Simulation summary

MgVPd₁₄ (No. 123)
functional: MS0
density of states within about 0.4 eV of the Fermi level: 1.075 states/eV per atom
largest spin moment on one atom: 1.476 μB